Calculated properties

In$_{2}$AlGa$_{2}$As$_{4}$Sb (Cm) was studied in WC (remark: doubtful: it includes the strain energy of another functional's geometry), where its formation energy referenced to the Imm2 phases of In$_{2}$Ga$_{3}$As$_{4}$Sb and In$_{2}$Al$_{3}$As$_{4}$Sb equals -1.779 meV/atom.